HSE06 predicts that sodium trichlorostannate (space group R3c) has a theoretical VBM–CBM gap of 4.23 eV.
r2SCAN predicts that Au$_3$P$_3$H$_4$ (space group I2$_1$2$_1$2$_1$) has a theoretical VBM–CBM gap of 0.76 eV.
r2SCAN+U gives Li$_3$FeIn$_2$O$_6$ (lithium iron indium oxide) (space group C2/m) a theoretical VBM–CBM gap of 2.66 eV.
In experiments on CaI2 (P-3m1), the band gap is 6.0 eV. HSE06 predicts that CaI2 (space group Fd-3m) has a theoretical VBM–CBM gap of 4.64 eV.
HSE06+D3 predicts that Lu$_2$Bi$_2$O$_5$Se (space group I$\bar{4}$m2) has a theoretical VBM–CBM gap of 1.39 eV.
DD-RSH-CAM predicts that chlorine(I) oxide (space group I4$_1$/amd) has a theoretical VBM–CBM gap of 4.87 eV.
HSE06 predicts that cristobalite-type boron orthophosphate (space group I$\bar{4}$) has a theoretical VBM–CBM gap of 9.53 eV.
DD-RSH-CAM with spin-orbit coupling gives Fr3AlCl6 (space group P21/m) a theoretical VBM–CBM gap of 7.61 eV.
r2SCAN gives SrZn(CN2)2 (space group I-42d) a theoretical VBM–CBM gap of 4.21 eV.
HSE06 gives GeC$_4$F$_3$ (space group P2) a theoretical VBM–CBM gap of 0.00 eV.
HSE06 predicts that NaGeCl$_3$ (space group R$\bar{3}$) has a theoretical VBM–CBM gap of 4.60 eV.
r2SCAN gives the Ce-Ni-Zn compound CeNi$_2$Zn (space group R$\bar{3}$m) a theoretical VBM–CBM gap of 0.00 eV.
PBE gives CaCo$_2$Os$_2$B$_4$ (calcium cobalt osmium boride) (space group P$\bar{4}$) a theoretical VBM–CBM gap of 0.00 eV.
When Cs2Te (Pnma) is measured, the band gap is 3.3 eV. HSE06 predicts that dicesium telluride (space group P6$_3$/mmc) has a theoretical VBM–CBM gap of 2.45 eV.
HSE06 predicts that BrCl (space group Cmcm) has a theoretical VBM–CBM gap of 2.98 eV.
HSE06 predicts that LiBe$_2$BO$_4$ (space group Pc) has a theoretical VBM–CBM gap of 9.29 eV.
r2SCAN0 gives rubidium hexafluorozirconate (space group P$\bar{3}$m1) a theoretical VBM–CBM gap of 10.54 eV.
HSE06 predicts that aluminum orthoarsenate (space group I$\bar{4}$) has a theoretical VBM–CBM gap of 6.59 eV.
an optimally tuned hybrid with spin-orbit coupling predicts that BaPa$_2$O$_6$ (barium protactinium oxide) (space group P$\bar{3}$m1) has a theoretical VBM–CBM gap of 5.20 eV.
HSE06 predicts that KPb$_2$I$_5$ (potassium lead iodide) (space group I4/mcm) has a theoretical VBM–CBM gap of 2.62 eV.
HSE06 predicts that NOCl (space group Pnma) has a theoretical VBM–CBM gap of 3.15 eV.
Experimentally, AgF (Fm-3m) has a band gap of 2.8 eV. HSE06 gives rock-salt silver monofluoride a theoretical VBM–CBM gap of 1.49 eV.
r2SCAN gives La$_2$AlGe$_2$ (lanthanum aluminum germanide) (space group Cmcm) a theoretical VBM–CBM gap of 0.00 eV.
r2SCAN predicts that NaGdTiO4 (space group P4/nmm) has a theoretical VBM–CBM gap of 2.97 eV.
r2SCAN+rVV10 predicts that Li$_5$Yb$_2$Bi$_2$As (lithium ytterbium bismuth arsenide) (space group I4mm) has a theoretical VBM–CBM gap of 0.00 eV.
r2SCAN gives NaYb$_4$LuO$_6$ (sodium ytterbium lutetium oxide) (space group C2/m) a theoretical VBM–CBM gap of 0.00 eV.
PBEsol gives Tl2BaCl4 (space group I4/mmm) a theoretical VBM–CBM gap of 3.12 eV.
LDA predicts that PbHfS$_3$ (lead hafnium sulfide) (space group Pnma) has a theoretical VBM–CBM gap of 0.99 eV.
HSE06 gives Pd5Br2Cl8 (space group P-1) a theoretical VBM–CBM gap of 1.99 eV.
PBE predicts that CsAlS$_2$ (cesium aluminum sulfide) (space group Fddd) has a theoretical VBM–CBM gap of 3.35 eV.
HSE06 predicts that KLa$_2$GaS$_5$ (potassium lanthanum gallium sulfide) (space group I4/mcm) has a theoretical VBM–CBM gap of 1.92 eV.
HSEsol gives CsSn2Cl5 (space group I4/mcm) a theoretical VBM–CBM gap of 3.75 eV.